DFT results

| formula | case | theory | remark | ΔBE(Al 2p3/2) vs. the substrate peak [eV] | initial-state contribution to the Al 2p3/2 core-level shift relative to the substrate peak [eV] | final-state (screening) contribution to the Al 2p3/2 binding energy shift from the substrate line [eV] |
|---|---|---|---|---|---|---|
| amorphous Al2O3 surface at a coverage of 7.2 OH per nm² | surface Al atom (bonded to 5 O, and to F of the adsorbate; 1.8 Å below the adsorbate-free surface's top heavy atom) beside intact adsorbed SF4, coverage 0.90 per nm² | r2SCAN ΔSCF on r2SCAN+rVV10 geometries | its lab check passed, but had no case like this; one small patch, and a learned potential made the glass; the surface is metastable, as it has a lower form; partly dissociated, with a bond stretched by over 18%; at best metastable, as a reacted form is lower | 0.84 | 0.61 | 0.23 |